Task: estimate the r2SCAN+rVV10 result for the tetragonal CdIn2SnAs4 (001) surface (I-42m) (terminated by 2 As over 2 In).
Answer: work function Φ 5.04 eV

Q: What does r2SCAN give for the cubic Co7Ga (100) surface (Fm-3m) (terminated by Co3Ga over 4 Co)?
A: The work function Φ is 4.33 eV.

Q: What does r2SCAN give for the (110) surface of Y2Ni2In (P4/mbm) (ending in Ni over Y2Ni2)?
A: The work function Φ is 3.92 eV.

Task: estimate the r2SCAN+rVV10 result for the (001) surface of Bi4InS7 (Cm) (ending in S over Bi).
Answer: work function Φ 4.01 eV

Task: estimate the r2SCAN result for the tetragonal Tb2Ni2Sn (110) surface (P4/mbm) (terminated by half a plane of Tb over 2 Sn).
Answer: work function Φ 3.83 eV

Task: estimate the r2SCAN+rVV10 result for the monoclinic MnNbS5 (101) surface (P21/m) (terminated by S over S, S and S).
Answer: work function Φ 5.02 eV

Task: estimate the r2SCAN result for the (001) surface of SrSc4O6 (Cmcm) (ending in O over Sc).
Answer: work function Φ 2.11 eV

Task: estimate the r2SCAN+rVV10 result for the (112) surface of AgTe2Se (I4mm) (ending in TeSe over AgTe).
Answer: work function Φ 4.41 eV

Task: estimate the r2SCAN result for the orthorhombic Ti3Ta3Si4 (113) surface (Amm2) (terminated by Ti over 2 Si).
Answer: work function Φ 4.34 eV

Task: estimate the r2SCAN result for the half-Heusler MgNiBi (100) surface (terminated by MgBi over Ni).
Answer: work function Φ 3.91 eV

Q: What does r2SCAN give for the (001) surface of NaSr2OsO6 (P21/c) (ending in 2 O over NaOs)?
A: The work function Φ is 4.80 eV.

Task: estimate the r2SCAN result for the (0001) surface of Sc3Rh4Cu (R-3m) (ending in Rh over Sc).
Answer: work function Φ 4.11 eV

Experimentally, Hg (solid) has a work function of 4.49 eV (bulk, stated for liquid or solid).
Task: estimate the r2SCAN result for the hexagonal Hg (21-31) surface (P6/mmm) (terminated by Hg over Hg and Hg).
Answer: work function Φ 4.28 eV

Q: What does r2SCAN give for the orthorhombic NdNiGa2 (131) surface (Cmmm) (terminated by Ni over Ga)?
A: The work function Φ is 3.78 eV.

Q: What does r2SCAN give for the tetragonal TbCo2Si2 (001) surface (I4/mmm) (terminated by Si over 2 Co)?
A: The work function Φ is 4.67 eV.

Task: estimate the r2SCAN result for the monoclinic Sc6S5 (001) surface (C2/m) (terminated by 2 S over 3 Sc).
Answer: work function Φ 4.98 eV

Task: estimate the r2SCAN result for the tetragonal CeRh2P2 (112) surface (P4/nmm) (terminated by Rh over P).
Answer: work function Φ 3.90 eV

Task: estimate the r2SCAN result for the rhombohedral Sc2RuZn3 (01-12) surface (R-3m) (terminated by Sc over RuZn).
Answer: work function Φ 3.21 eV

In the lab, MoN (phase not stated) shows a work function of 5.33 eV (capacitor top electrode material).
Task: estimate the r2SCAN result for the (0001) surface of WC-type MoN (P-6m2) (ending in half a plane of N over Mo).
Answer: work function Φ 5.80 eV

Task: estimate the r2SCAN result for the orthorhombic Sc6Pd5Ge (011) surface (Immm) (terminated by Sc over Ge).
Answer: work function Φ 3.30 eV

Q: What does r2SCAN give for the cubic ScRuPdGa (111) surface (F-43m) (terminated by half a plane of Pd over Ga)?
A: The work function Φ is 4.77 eV.

Task: estimate the r2SCAN result for the tetragonal NiPd5 (100) surface (P4/mmm) (terminated by half a plane of NiPd2 over 3 Pd).
Answer: work function Φ 4.68 eV

Task: estimate the r2SCAN result for the tetragonal TaNb2Ir (101) surface (P42/mmc) (terminated by TaNb over 2 Ir).
Answer: work function Φ 3.78 eV

Q: What does r2SCAN give for the (21-30) surface of ErCuSn (P63/mmc) (ending in Cu (out of CuSn) over Sn (out of CuSn) and 2 Er)?
A: The work function Φ is 4.10 eV.